Crystal  Space group  Theory  Calculated energy gap minus the level depth of the self-trapped hole polaron [eV]
double perovskite Cs₂NaScBr₆  -  derived from HSE06, and from the study of self-trapping (r2SCAN+rVV10, with the carrier's self-interaction removed)  2.59
Ba₅Nb₂O₉(O₂)  C2/c  derived from HSE06, and from the study of self-trapping (r2SCAN, with the carrier's self-interaction removed)  2.16
Na₂₃In(CN₂)₁₂  Cm  derived from HSE06, and from the study of self-trapping (r2SCAN, with the carrier's self-interaction removed)  1.19
Cs₂InGaF₆  Fm-3m  derived from HSE06, and from the study of self-trapping (r2SCAN+rVV10, with the carrier's self-interaction removed)  1.84